Calculated properties

r2SCAN+rVV10 run on linarite (PbCu(SO4)(OH)2) finished: gravimetric heat capacity at constant volume (298 K) = 0.421 J/(g K)
r2SCAN meta-GGA run on Sr2InGaO5 (Cmc21, No. 36) finished: gravimetric heat capacity at constant volume (298 K) = 0.419 J/(g K)
r2SCAN meta-GGA run on CaYAgSe3 (P21/m, No. 11) finished: gravimetric heat capacity at constant volume (298 K) = 0.305 J/(g K)
r2SCAN+U run on ZnCrF6 (R-3, No. 148) finished: gravimetric heat capacity at constant volume (298 K) = 0.708 J/(g K)
r2SCAN+rVV10 run on BaZnMnTe3 (Cmcm, No. 63) finished: gravimetric heat capacity at constant volume (298 K) = 0.228 J/(g K)
r2SCAN meta-GGA run on FrLaF4 (Pnma, No. 62) finished: gravimetric heat capacity at constant volume (298 K) = 0.314 J/(g K)
r2SCAN+U run on nickel metavanadate (C2/m, No. 12) finished: gravimetric heat capacity at constant volume (298 K) = 0.632 J/(g K)
r2SCAN+rVV10 run on Ca3SbP (Pmmn) finished: gravimetric heat capacity at constant volume (298 K) = 0.431 J/(g K)